Computed values

ordered In0.5Ga0.5P0.5Sb0.5 in Pmm2, #25 / DFT (PBEsol) / volume per atom 27.3 A^3/atom
Ga2AlAs3 in Imm2, +0.8% biaxial strain in the (001) plane / CHGNet 0.3.0 (machine-learned potential) / wavenumber of the lowest-lying optical phonon at the Brillouin zone centre (negative if imaginary) 39.66 cm⁻¹
ordered AgGa0.5Al0.5O2 in P-3m1, #164 / GW (G0W0 from PBE) / calculated smallest direct gap 3.701 eV
La2ScLuO6 in P3m1, #156 / SevenNet-0 (machine-learned potential) / volume per atom 14.5 A^3/atom
MnFe2Ni3 in Pmmm, #47, +1.5% equibiaxial strain in (100) / PET-OMat-S (machine-learned potential) / energy relative to the unstrained structure 5.283 meV per atom / avg. in-plane stress (+ = tension) 4.810 GPa
Ni7AuIn4 in P2/m / DFT-LDA (remark: doubtful: it includes the strain energy of another functional's geometry) / ΔEf -0.11 eV per atom
ZrSnAs2I2 in P2/m, #10, +2% equibiaxial strain in (100) / PBE+D3(BJ) / longest Zr–neighbour distance in the first coordination sphere 2.915 Å / lattice strain Δd/d0 of the (100) planes -2.602 %
ScInN2 in Cm / r2SCAN meta-GGA (remark: doubtful: it includes the strain energy of another functional's geometry) / ΔEf -1.04 eV per atom